aqueous [Ga(C6H4O2)3]³⁻, octahedral, singlet, ligand bound by 6 phenolic O; ligand, in any protonation state: catecholate
functional: ωB97M-V/SMD//B3LYP-D4 with no outer waters
IAO partial charge of Ga: 1.18 e
mean intrinsic atomic orbital charge per catecholate ligand: -1.39 e